{"compound": "Co3 Ir1 Ni3", "space_group": "R3m, rhombohedral", "method": "PBEsol+DMFT", "highest long-lived on-site d-electron moment in the paramagnetic (PM) phase [Bohr magnetons]": 0.971, "largest instantaneous d-shell magnetic moment [Bohr magnetons]": 1.687, "mass enhancement m*/m": 2.255}
{"compound": "Ga10 La2 Ni1", "space_group": "I4/mmm, tetragonal", "method": "PBEsol+DMFT", "highest long-lived on-site d-electron moment in the paramagnetic (PM) phase [Bohr magnetons]": 0.061, "largest instantaneous d-shell magnetic moment [Bohr magnetons]": 0.985, "mass enhancement m*/m": 1.040}
{"compound": "Cu1 Ni5", "space_group": "P-6m2, hexagonal", "method": "PBEsol+DMFT", "highest long-lived on-site d-electron moment in the paramagnetic (PM) phase [Bohr magnetons]": 0.328, "largest instantaneous d-shell magnetic moment [Bohr magnetons]": 1.039, "mass enhancement m*/m": 2.261}
{"compound": "Mn1 Sb1 Sr1", "space_group": "P4/nmm, tetragonal", "system": "at 4.5 GPa", "method": "PBEsol+DMFT", "highest long-lived on-site d-electron moment in the paramagnetic (PM) phase [Bohr magnetons]": 3.491, "largest instantaneous d-shell magnetic moment [Bohr magnetons]": 3.609}
{"compound": "Cs2RuCl2Br4", "space_group": "I4/mmm", "method": "PBEsol+DMFT", "highest long-lived on-site d-electron moment in the paramagnetic (PM) phase [Bohr magnetons]": 1.774, "largest instantaneous d-shell magnetic moment [Bohr magnetons]": 2.158}
{"compound": "Ag1 Mn1 Se4 Sn1", "space_group": "Imma, orthorhombic", "method": "PBEsol+DMFT", "highest long-lived on-site d-electron moment in the paramagnetic (PM) phase [Bohr magnetons]": 3.224, "largest instantaneous d-shell magnetic moment [Bohr magnetons]": 3.466}
{"compound": "Nb1 Pt5 Zn2", "space_group": "I4/mmm, tetragonal", "system": "ε_biax = -3% in the (001) plane", "method": "PBEsol+DMFT", "highest long-lived on-site d-electron moment in the paramagnetic (PM) phase [Bohr magnetons]": 0.080, "largest instantaneous d-shell magnetic moment [Bohr magnetons]": 1.708, "mass enhancement m*/m": 1.033}
{"compound": "TiS3", "space_group": "P21/m", "method": "PBEsol+DMFT", "highest long-lived on-site d-electron moment in the paramagnetic (PM) phase [Bohr magnetons]": 0.044, "largest instantaneous d-shell magnetic moment [Bohr magnetons]": 1.487}
{"compound": "Cu1 F8 Mn2 Sr1", "space_group": "Cmmm, orthorhombic", "method": "PBEsol+DMFT", "highest long-lived on-site d-electron moment in the paramagnetic (PM) phase [Bohr magnetons]": 4.909, "largest instantaneous d-shell magnetic moment [Bohr magnetons]": 4.918}
{"compound": "Ir2 Ni1", "space_group": "Cmmm, orthorhombic", "method": "PBEsol+DMFT", "highest long-lived on-site d-electron moment in the paramagnetic (PM) phase [Bohr magnetons]": 0.171, "largest instantaneous d-shell magnetic moment [Bohr magnetons]": 1.071, "mass enhancement m*/m": 1.217}
{"compound": "ordered Mg1.5Zn0.5VO4", "space_group": "R-3m, rhombohedral", "system": "+2.4% axial strain in the [0001] direction", "method": "PBEsol+DMFT", "highest long-lived on-site d-electron moment in the paramagnetic (PM) phase [Bohr magnetons]": 0.998, "largest instantaneous d-shell magnetic moment [Bohr magnetons]": 1.542}
{"compound": "Cu2 Ni7", "space_group": "P-62m, hexagonal", "method": "PBEsol+DMFT", "highest long-lived on-site d-electron moment in the paramagnetic (PM) phase [Bohr magnetons]": 0.325, "largest instantaneous d-shell magnetic moment [Bohr magnetons]": 1.038, "mass enhancement m*/m": 2.281}
{"compound": "Fe5Sn", "space_group": "Cmmm", "system": "on the lattice of Fe5Ge", "method": "PBEsol+DMFT", "highest long-lived on-site d-electron moment in the paramagnetic (PM) phase [Bohr magnetons]": 2.147, "largest instantaneous d-shell magnetic moment [Bohr magnetons]": 2.499}
{"compound": "Zr2FeRh", "space_group": "Cmmm", "method": "PBEsol+DMFT", "highest long-lived on-site d-electron moment in the paramagnetic (PM) phase [Bohr magnetons]": 0.725, "largest instantaneous d-shell magnetic moment [Bohr magnetons]": 1.852, "mass enhancement m*/m": 1.705}
{"compound": "Ge2 Ni1 Zr1", "space_group": "P4/nmm, tetragonal", "method": "PBEsol+DMFT", "highest long-lived on-site d-electron moment in the paramagnetic (PM) phase [Bohr magnetons]": 0.103, "largest instantaneous d-shell magnetic moment [Bohr magnetons]": 0.997, "mass enhancement m*/m": 1.182}
{"compound": "Ba1 Cl6 Ni1", "space_group": "R-3m, rhombohedral", "method": "PBEsol+DMFT", "highest long-lived on-site d-electron moment in the paramagnetic (PM) phase [Bohr magnetons]": 0.019, "largest instantaneous d-shell magnetic moment [Bohr magnetons]": 1.169}
{"compound": "TiAl2", "space_group": "P6422", "method": "PBEsol+DMFT", "highest long-lived on-site d-electron moment in the paramagnetic (PM) phase [Bohr magnetons]": 0.380, "largest instantaneous d-shell magnetic moment [Bohr magnetons]": 1.713, "mass enhancement m*/m": 1.233}
{"compound": "Mg2 Ni1 Se4", "space_group": "Imma, orthorhombic", "method": "PBEsol+DMFT", "highest long-lived on-site d-electron moment in the paramagnetic (PM) phase [Bohr magnetons]": 0.107, "largest instantaneous d-shell magnetic moment [Bohr magnetons]": 1.007, "mass enhancement m*/m": 1.080}
{"compound": "Mn5 Rh1", "space_group": "Cmmm, orthorhombic", "method": "PBEsol+DMFT", "highest long-lived on-site d-electron moment in the paramagnetic (PM) phase [Bohr magnetons]": 3.511, "largest instantaneous d-shell magnetic moment [Bohr magnetons]": 3.681}
{"compound": "Au6 Ti1 Y2", "space_group": "P6/mmm, hexagonal", "method": "PBEsol+DMFT", "highest long-lived on-site d-electron moment in the paramagnetic (PM) phase [Bohr magnetons]": 0.587, "largest instantaneous d-shell magnetic moment [Bohr magnetons]": 1.768, "mass enhancement m*/m": 1.200}
{"compound": "MoPt3", "space_group": "Pm-3m", "system": "+1.5% biaxial strain in the (001) plane", "method": "PBEsol+DMFT", "highest long-lived on-site d-electron moment in the paramagnetic (PM) phase [Bohr magnetons]": 0.798, "largest instantaneous d-shell magnetic moment [Bohr magnetons]": 1.977, "mass enhancement m*/m": 1.397}
{"compound": "ordered W0.25Mo0.75P1.5Sb0.5", "space_group": "Cm, monoclinic", "method": "PBEsol+DMFT", "highest long-lived on-site d-electron moment in the paramagnetic (PM) phase [Bohr magnetons]": 0.113, "largest instantaneous d-shell magnetic moment [Bohr magnetons]": 1.712, "mass enhancement m*/m": 1.064}
{"compound": "Ir4 Ta3 Ti1", "space_group": "P4/mmm, tetragonal", "method": "PBEsol+DMFT", "highest long-lived on-site d-electron moment in the paramagnetic (PM) phase [Bohr magnetons]": 0.091, "largest instantaneous d-shell magnetic moment [Bohr magnetons]": 1.554, "mass enhancement m*/m": 1.029}
{"compound": "Al2 Fe1 Mn1 Pd2 Ti2", "space_group": "P-4m2, tetragonal", "method": "PBEsol+DMFT", "highest long-lived on-site d-electron moment in the paramagnetic (PM) phase [Bohr magnetons]": 0.735, "largest instantaneous d-shell magnetic moment [Bohr magnetons]": 1.859, "mass enhancement m*/m": 1.728}
{"compound": "Fe1 Mn1 Ni5 Pt1", "space_group": "Amm2, orthorhombic", "system": "+2% axial strain in the [100] direction", "method": "PBEsol+DMFT", "highest long-lived on-site d-electron moment in the paramagnetic (PM) phase [Bohr magnetons]": 3.536, "largest instantaneous d-shell magnetic moment [Bohr magnetons]": 3.699}
{"compound": "C1 Mo1 N1 Zr1", "space_group": "P4mm, tetragonal", "method": "PBEsol+DMFT", "highest long-lived on-site d-electron moment in the paramagnetic (PM) phase [Bohr magnetons]": 0.279, "largest instantaneous d-shell magnetic moment [Bohr magnetons]": 1.760, "mass enhancement m*/m": 1.167}
{"compound": "Hf4Fe3Rh", "space_group": "P4/mmm", "method": "PBEsol+DMFT", "highest long-lived on-site d-electron moment in the paramagnetic (PM) phase [Bohr magnetons]": 0.382, "largest instantaneous d-shell magnetic moment [Bohr magnetons]": 1.681, "mass enhancement m*/m": 1.457}
{"compound": "Mo1 S4 Se2 Sn2", "space_group": "C2/m, monoclinic", "system": "ε_biax = -1% in the (001) plane", "method": "PBEsol+DMFT", "highest long-lived on-site d-electron moment in the paramagnetic (PM) phase [Bohr magnetons]": 1.318, "largest instantaneous d-shell magnetic moment [Bohr magnetons]": 2.139}
{"compound": "Al2 Ru3 Si1", "space_group": "Cmmm, orthorhombic", "method": "PBEsol+DMFT", "highest long-lived on-site d-electron moment in the paramagnetic (PM) phase [Bohr magnetons]": 0.078, "largest instantaneous d-shell magnetic moment [Bohr magnetons]": 1.402, "mass enhancement m*/m": 1.146}
{"compound": "Au1 Br6 Cu1", "space_group": "R-3, rhombohedral", "method": "PBEsol+DMFT", "highest long-lived on-site d-electron moment in the paramagnetic (PM) phase [Bohr magnetons]": 0.000, "largest instantaneous d-shell magnetic moment [Bohr magnetons]": 0.239}
{"compound": "K2MnBr4", "space_group": "I4/mmm", "method": "PBEsol+DMFT", "remark": "not the ground state", "highest long-lived on-site d-electron moment in the paramagnetic (PM) phase [Bohr magnetons]": 4.856, "largest instantaneous d-shell magnetic moment [Bohr magnetons]": 4.870}
{"compound": "Rb2AuRhF6", "space_group": "Fm-3m", "system": "on the lattice of Rb2AgRhF6", "method": "PBEsol+DMFT", "highest long-lived on-site d-electron moment in the paramagnetic (PM) phase [Bohr magnetons]": 0.000, "largest instantaneous d-shell magnetic moment [Bohr magnetons]": 0.830}